Simulation summary

Within rev-vdW-DF2, Cl at a subsurface interstitial site of Si-terminated NbSi2(10-12) (1.0 Cl atoms/nm², most stable site 2.15 to 4.3 Å deep) (remark: this method missed its lab check on pure metals; metastable, as a structure with a displaced host atom lies over 1 eV lower; reference state: a host atom moved far off its site) is found to have an energy with respect to surface-adsorbed Cl of 7.33 eV.